Calculations on a sheet of ordered Ti<sub>0.5</sub>Zr<sub>0.5</sub>Te<sub>2</sub> in P2/m, no. 10 (1 layer) with RPBE yield a work function of 4.65 eV. With GGA-PBEsol, we obtain for the (010) face of CeLaAl2Si2 in Imm2, #44 (thickness t = 4.3 Å) a work function of 3.13 eV.